1. amorphous In-Ga-Zn-O (In:Ga:Zn = 2:1:2), In atom (bonded to 5 O; to 6 O without the defect; 2.35 Å from the defect) at an O vacancy holding one H (charge +1; as H on metal; the missing O was bonded to 2 In and 2 Zn; nearest metals In at 2.1 Å, In at 2.3 Å, Zn at 2.5 Å, Zn at 3.1 Å and In at 3.7 Å): r²SCAN (remark: such values missed their lab check, which had only other elements; a learned potential made the glass) quadrupole coupling C_Q of ¹¹⁵In -152 MHz, field-gradient asymmetry η 0.38
2. transition state in the aqueous cleavage of the Al-O bond of Al(OH)2(H2O)-OAl(OH)2(H2O) (a cluster model of Al2O3) by OH⁻, 3 further explicit waters, etchant at 1 mol/L, hydrolysis; at this point: Al-O breaks: B3LYP-D4/C-PCM Al-O distance (bond to the leaving group) 2.653 Å, magnitude of the imaginary frequency 103 cm-1
3. electron-impact ion-pair formation from gas-phase ScCl3(CO) giving ScCl2(CO)⁺ and Cl⁻: PBE0-D3(BJ)//ωB97X-D3(BJ) (remark: not checked against measurements) thermochemical threshold energy at 0 K 8.33 eV
4. aqueous cleavage of the Ge-S bond of Ge(OH)3-SGeH3 (a cluster model of sulfur-passivated germanium) by HF, 3 further explicit waters, etchant at 1 mol/L, associative path: LC-ωPBE-D3(BJ)/SMD//B3LYP-D4 (remark: this method missed its lab check; a lower path may exist) Gibbs energy barrier at 25 °C (largest rise from the reactants or any minimum reached first) 79.7 kJ/mol, log10 of the Eyring rate per bond in s⁻¹ (25 °C, 1 mol/L of etchant) -1.2